Simulation summary

According to r2SCAN, a magnesium atom occupying an indium lattice site (Mg$_\text{In}$) in Ga2 In1 La4 (R-3m) (on 1 of 4 sublattice sites) has an a-axis lattice constant of 5.332 Å, a cell parameter along the c axis of 25.91 Å, a doped-site bond distance d$_{avg}$, averaged over the 14 nearest neighbours of 3.507 Å and a relative change in volume per atom of -0.390 %.

According to r2SCAN, Ag3 Au2 Mg2 (C2/m) has an a-axis lattice constant of 8.989 Å, a cell length b of 4.157 Å, a cell parameter along the c axis of 6.634 Å, a mass density of 10.44 g cm⁻³, a mean nearest-neighbour distance of 2.802 Å and a conventional unit cell angle β of 100.5 degrees.

At the r2SCAN level, Sb substituting for V in Cs2VF6 (Fm-3m) (1 in 4) shows an a-axis lattice constant of 9.056 Å, a doped-site bond distance d$_{avg}$, averaged over the 6 nearest neighbours of 1.895 Å and a relative change in volume per atom of 2.606 %.

At the PBEsol level, Cl6 K1 Na1 Sn2 (R3) shows an a-axis lattice constant of 7.467 Å and a cell parameter along the c axis of 18.70 Å.